Q: What does ωB97M-V//ωB97X-D3(BJ) give for the gas-phase electron-impact dissociative ionization CBr2I2 + e⁻ → I⁺ + CBr2I + 2e⁻?
A: The thermodynamic threshold (T = 0 K) is 11.91 eV.

Q: What does PBE0-D3(BJ)//ωB97X-D3(BJ) give for the fragmentation of an isolated SnCl(OH) molecule into SnCl⁻ and OH upon electron attachment (remark: not checked against measurements)?
A: The thermodynamic threshold (T = 0 K) is 2.50 eV.

Task: estimate the PBE0-D3(BJ)//ωB97X-D3(BJ) result for the gas-phase electron-impact dissociative ionization Si(CF3)Cl2 + e⁻ → Cl⁺ + Si(CF3)Cl + 2e⁻ (remark: not checked against measurements).
Answer: thermodynamic threshold (T = 0 K) 16.38 eV

Q: What does B2GP-PLYP-D3(BJ)//ωB97X-D3(BJ) give for the gas-phase ion-pair formation e⁻ + SiF(NMe2)2 → SiF(NMe2)⁺ + NMe2⁻ + e⁻ (remark: not checked against measurements)?
A: The thermodynamic threshold (T = 0 K) is 10.22 eV.

Task: estimate the PBE0-D3(BJ)//ωB97X-D3(BJ) result for the gas-phase dissociative ionization e⁻ + dmamp → (CH3)2NCH2C(O)CH3⁺ + CH3 + 2 e⁻ (parent molecule: 1-dimethylamino-2-methyl-2-propoxyl radical) (remark: not checked against measurements).
Answer: thermodynamic threshold (T = 0 K) 7.76 eV

Task: estimate the PBE0-D3(BJ)//ωB97X-D3(BJ) result for the gas-phase dissociative electron attachment e⁻ + Si(CH2tBu)(OMe)3 → Si(CH2tBu)(OMe)2⁻ + OCH3 (remark: not checked against measurements).
Answer: thermodynamic threshold (T = 0 K) 3.81 eV

Q: What does r2SCAN-D4//ωB97X-D3(BJ) give for the gas-phase dissociative electron attachment e⁻ + Si(NMe2)2(OiPr) → Si(NMe2)(OiPr) + NMe2⁻ (remark: not checked against measurements)?
A: The thermodynamic threshold (T = 0 K) is 1.51 eV.

Task: estimate the PBE0-D3(BJ)//ωB97X-D3(BJ) result for the gas-phase ion-pair formation e⁻ + ZrCl2(NH2) → ZrCl(NH2)⁺ + Cl⁻ + e⁻ (remark: not checked against measurements).
Answer: thermodynamic threshold (T = 0 K) 8.39 eV

Task: estimate the r2SCAN-D4//ωB97X-D3(BJ) result for the reaction MoCl5(AsH3)(g) + e⁻ → MoCl4(AsH3)⁺(g) + Cl(g) + 2e⁻ (remark: not checked against measurements).
Answer: thermodynamic threshold (T = 0 K) 10.19 eV

Task: estimate the r2SCAN-D4//ωB97X-D3(BJ) result for the gas-phase dissociative electron attachment e⁻ + LaCl2(OMe) → LaCl2 + OCH3⁻ (remark: not checked against measurements).
Answer: thermodynamic threshold (T = 0 K) 3.35 eV

Q: What does r2SCAN-D4//ωB97X-D3(BJ) give for the gas-phase reaction e + Ag(PF3) → PF3⁺ + Ag + 2e (remark: not checked against measurements)?
A: The thermodynamic threshold (T = 0 K) is 11.27 eV.

Task: estimate the PBE0-D3(BJ)//ωB97X-D3(BJ) result for the gas-phase ion-pair formation e⁻ + Zr(OiPr)2 → Zr(OiPr)⁺ + OiPr⁻ + e⁻ (remark: not checked against measurements; a ground state's spin is unsure).
Answer: thermodynamic threshold (T = 0 K) 8.98 eV

Q: What does CCSD(T)//ωB97X-D3(BJ) give for the gas-phase ion-pair formation e⁻ + Te(CF3)Cl → Te(CF3)⁺ + Cl⁻ + e⁻ (remark: not checked against measurements)?
A: The thermodynamic threshold (T = 0 K) is 8.23 eV.

Task: estimate the B2GP-PLYP-D3(BJ)//ωB97X-D3(BJ) result for the gas-phase dissociative ionization e⁻ + MoOCl(NEtMe) → MoCl(NEtMe)⁺ (rearranged) + O + 2 e⁻ (remark: not checked against measurements; a ground state's spin is unsure).
Answer: thermodynamic threshold (T = 0 K) 13.47 eV

Task: estimate the ωB97M-V//ωB97X-D3(BJ) result for the fragmentation of an isolated GeF(NH2) molecule into GeF⁻ and NH2 upon electron attachment (remark: not checked against measurements).
Answer: thermodynamic threshold (T = 0 K) 2.96 eV

Q: What does PBE0-D3(BJ)//ωB97X-D3(BJ) give for the gas-phase dissociative ionization e⁻ + PEt → P⁺ + C2H5 + 2 e⁻ (remark: not checked against measurements)?
A: The thermodynamic threshold (T = 0 K) is 13.17 eV.

Q: What does B2GP-PLYP-D3(BJ)//ωB97X-D3(BJ) give for the reaction Lu(OH)3(g) + e⁻ → Lu(OH)2(g) + OH⁺(g) + 2e⁻ (remark: not checked against measurements)?
A: The thermodynamic threshold (T = 0 K) is 18.05 eV.

Q: What does ωB97M-V//ωB97X-D3(BJ) give for the gas-phase dissociative electron attachment e⁻ + (CH2SiH3)2 → CH2SiH3⁻ + CH2SiH3 (parent molecule: 1,4-disilabutane) (remark: not checked against measurements)?
A: The thermodynamic threshold (T = 0 K) is 2.52 eV.

Q: What does PBE0-D3(BJ)//ωB97X-D3(BJ) give for dissociative electron capture by gaseous YH3 to give YH2⁻ and atomic hydrogen (remark: not checked against measurements)?
A: The thermodynamic threshold (T = 0 K) is 2.13 eV.

Q: What does PBE0-D3(BJ)//ωB97X-D3(BJ) give for the gas-phase dissociative electron attachment e⁻ + AlMe2(dmp) → AlMe(dmp) + CH3⁻ (dmp: 3-dimethylaminopropyl) (remark: not checked against measurements)?
A: The thermodynamic threshold (T = 0 K) is 3.57 eV.

Q: What does PBE0-D3(BJ)//ωB97X-D3(BJ) give for the dissociation of an isolated WOF2 molecule into WOF and F⁻ upon capture of a free electron (remark: not checked against measurements)?
A: The thermodynamic threshold (T = 0 K) is 2.66 eV.

Task: estimate the r2SCAN-D4//ωB97X-D3(BJ) result for the gas-phase dissociative ionization e⁻ + Ir(acac)3 → Ir(acac)2⁺ + acac + 2 e⁻ (acac: acetylacetonato) (remark: not checked against measurements; an electronic state is unsure).
Answer: thermodynamic threshold (T = 0 K) 9.92 eV

Task: estimate the PBE0-D3(BJ)//ωB97X-D3(BJ) result for the gas-phase dissociative ionization e⁻ + SiMe(vinyl) → Si(vinyl) + CH3⁺ + 2 e⁻ (remark: not checked against measurements).
Answer: thermodynamic threshold (T = 0 K) 13.03 eV

Task: estimate the ωB97M-V//ωB97X-D3(BJ) result for the gas-phase ion-pair formation e⁻ + AlCpCl → AlCp⁺ + Cl⁻ + e⁻ (remark: not checked against measurements).
Answer: thermodynamic threshold (T = 0 K) 6.76 eV

Q: What does PBE0-D3(BJ)//ωB97X-D3(BJ) give for the gas-phase dissociative ionization e⁻ + c-C4F7 → C4F6⁺ (SMILES FC1(F)[C]C(F)(F)C1(F)F) (rearranged) + F + 2 e⁻ (parent molecule: heptafluorocyclobutyl radical) (remark: not checked against measurements)?
A: The thermodynamic threshold (T = 0 K) is 12.04 eV.

Q: What does r2SCAN-D4//ωB97X-D3(BJ) give for the gas-phase dissociative electron attachment e⁻ + AcOEt → OAc⁻ + C2H5 (parent molecule: ethyl acetate) (remark: not checked against measurements)?
A: The thermodynamic threshold (T = 0 K) is 0.38 eV.

Task: estimate the B2GP-PLYP-D3(BJ)//ωB97X-D3(BJ) result for dissociative electron capture by gaseous CF2Cl2 to give CF2Cl⁻ and atomic chlorine (remark: not checked against measurements).
Answer: thermodynamic threshold (T = 0 K) 1.38 eV

Task: estimate the CCSD(T)//ωB97X-D3(BJ) result for the gas-phase dissociative electron attachment e⁻ + PMe2(NCO) → PMe2 + NCO⁻ (remark: not checked against measurements).
Answer: thermodynamic threshold (T = 0 K) 0.31 eV

Task: estimate the B2GP-PLYP-D3(BJ)//ωB97X-D3(BJ) result for Br⁻ formation from gaseous CrO2Br2 by electron-induced ion-pair dissociation, leaving CrO2Br⁺ (remark: not checked against measurements; a ground state's spin is unsure).
Answer: thermodynamic threshold (T = 0 K) 9.47 eV

Q: What does r2SCAN-D4//ωB97X-D3(BJ) give for the O2CH-loss channel giving rearranged [Al(O2CH)]⁻ in gas-phase DEA to Al(O2CH)2 (remark: not checked against measurements)?
A: The thermodynamic threshold (T = 0 K) is 3.64 eV.

Q: What does CCSD(T)//ωB97X-D3(BJ) give for the gas-phase dissociative ionization e⁻ + InF2 → InF⁺ + F + 2 e⁻ (remark: not checked against measurements)?
A: The thermodynamic threshold (T = 0 K) is 12.58 eV.

Task: estimate the B2GP-PLYP-D3(BJ)//ωB97X-D3(BJ) result for Br⁻ formation from gaseous RuOBr4 by electron-induced ion-pair dissociation, leaving RuOBr3⁺ (remark: not checked against measurements).
Answer: thermodynamic threshold (T = 0 K) 7.33 eV